Computed values

## AgCsF6 (R-3m)
r2SCAN meta-GGA results
cell volume per atom: 18 Å^3/atom